Simulation summary

compound; space group; functional; average volume per atom [Å3/atom]
palladium thorium oxide Pd6ThO8; Fm-3m, #225; SCAN; 15.2
ordered LiTa0.5Nb0.5RhIn; I-42d, #122; HSEsol; 15.1
B4 Mg3 O1; R-3m, #166; r²SCAN; 9.5
Br1 Na1 Rb1 Sb1 Sn1; R3m, #160; HSE06+D3; 32.0